Computed values

Heusler HfCo2Sn in Fm-3m, cubic | DFT-r2SCAN | lowest optical phonon frequency at Γ (imaginary shown as negative) 169.6 cm⁻¹
tetragonal Ta4AuIn3 in P4/mmm, tetragonal | SevenNet-l3i5 (machine-learned potential) (remark: without LO-TO splitting) | ω_max(Γ) 161 cm⁻¹
tetragonal Cu2GaBTe4 in I-4, tetragonal | DFT-PBEsol | E_f 0.0 eV per atom
tetragonal BaCdAu2Ga in I-4m2, tetragonal | DFT-PBEsol | ab-plane ρ × λ 12.18 10⁻¹⁶ Ω m² | out-of-plane (c-axis) ρλ product 23.39 10⁻¹⁶ Ω m² | polycrystalline Poisson's ratio ν (Hill average) 0.397 | longitudinal wave speed cL in a polycrystal 2.938 km/s | S-wave velocity of the polycrystalline material 1.212 km/s | elastic Debye temperature θD 141.9 K